Simulation summary

barium hexatitanate in #2 by r²SCAN => net magnetic moment μ 0.00 μB/atom
Y2Ge in #189 by GGA-PBEsol (remark: the magnetic order is undecided) => net magnetic moment μ 0.00 μB/atom
1T-iridium ditelluride by rev-vdW-DF2 => net magnetic moment μ 0.00 μB/atom
Ga2Pd in #225 by r²SCAN => net magnetic moment μ 0.00 μB/atom
Pd2AgF5 in #12 by r²SCAN => net magnetic moment μ 0.00 μB/atom
Sn4Se4Br in #87 by r2SCAN+rVV10 => net magnetic moment μ 0.00 μB/atom
ordered GeTe0.5Se0.5 in #160 by r2SCAN+rVV10 => net magnetic moment μ 0.00 μB/atom
Zn2SiO5 in Imm2 by r2SCAN+rVV10 => net magnetic moment μ 0.00 μB/atom
Y2CaS2F4 in #139 by r²SCAN => net magnetic moment μ 0.00 μB/atom
Ta2Zn3O8 in #15 by r²SCAN => net magnetic moment μ 0.00 μB/atom
manganese germanium nitride in #33 by r2SCANh => net magnetic moment μ 0.00 μB/atom
alpha-sodium manganese(III) oxide by r2SCAN+U => net magnetic moment μ 0.00 μB/atom
Sn3Zr5C in #193 by GGA-PBEsol => net magnetic moment μ 0.00 μB/atom
TlTiWO5F in Ima2 by r2SCANh => net magnetic moment μ 0.00 μB/atom
Tl2PbBe2F8 in R-3m by r2SCAN+rVV10 => net magnetic moment μ 0.00 μB/atom
ReP3 in #62 by r²SCAN => net magnetic moment μ 0.00 μB/atom
In2GeTe in #122 by HSE => net magnetic moment μ 0.00 μB/atom
ordered K0.5Li0.5F in #15 by r2SCAN+rVV10 => net magnetic moment μ 0.00 μB/atom
TiScTlO4 in #129 by r2SCAN+rVV10 => net magnetic moment μ 0.00 μB/atom
hafnium(III) nitride in #194 by revTPSS => net magnetic moment μ 0.00 μB/atom
HgCu2GeTe2Se2 in #5 by HSE06+D3 => net magnetic moment μ 0.00 μB/atom
CsK2HoP2O8 in #164 by r2SCAN+rVV10 (remark: 4f moments left out) => net magnetic moment μ 0.00 μB/atom
Cr4LaN4 in #87 by r2SCAN+rVV10 => net magnetic moment μ 0.00 μB/atom
chalcopyrite SnBeP2 by r2SCAN+rVV10 => net magnetic moment μ 0.00 μB/atom